Computed values

Compound & Space group & Case & Method & D(E) averaged from about 0.2 eV below to about 0.2 eV above E$_{F}$ [states/eV per atom] \\
\hline
WTaSe$_{4}$ & C2/m & sheet, layer number N = 1 & DFT-LDA & 0.552 \\
Cu$_{2}$Ni (010) surface & Immm & 10.6 Å thin film & GGA-PBEsol & 0.783 \\
PbHgTi$_{4}$C$_{2}$ (11$\bar{2}$0) surface & P$\bar{6}$m2 & 6.3 Å thin film & r²SCAN & 0.884 \\
Si2CGe & Pmn21 & (100) surface, 5.2 Å film & GGA-PBEsol & 0.455 \\